DFT results

amorphous SiO2 surface with an OH density of 4.1 nm⁻², reaction O-[C3H9Si]* + AlEt3 → O-AlEt2* + [C3H9Si]Et (AlEt3 = triethylaluminium) at a full inhibitor layer of (dimethylamino)trimethylsilane (bound by SiMe3(NMe2) + H* → SiC3H9* + C2H7N; 2.8 per nm²), A = 1.45 nm² per cell by r²SCAN+rVV10 (remark: one patch of a glass that a learned potential made; the slab has a lower form) => reacting Si-C distance at the transition state 2.65 Å, reacting Al-O distance at the transition state 1.91 Å, reacting Si-O distance at the transition state 1.94 Å, reacting Al-C distance at the transition state 2.06 Å
amorphous Al2O3 surface with an OH density of 7.2 nm⁻², reaction O-[C3H9Si]* + AlMe2(OiPr) → O-AlMe(OiPr)* + [C3H9Si]Me (AlMe2(OiPr) = isopropoxodimethylaluminium) at a full inhibitor layer of (dimethylamino)trimethylsilane (bound by SiMe3(NMe2) + H* → SiC3H9* + C2H7N; 2.7 per nm²), less one molecule per cell,, A = 1.11 nm² per cell by r²SCAN+rVV10 (remark: one patch of a glass that a learned potential made; the slab has a lower form) => reacting Si-C distance at the transition state 2.23 Å, reacting Al-O distance at the transition state 1.74 Å, reacting Si-O distance at the transition state 1.92 Å, reacting Al-C distance at the transition state 2.10 Å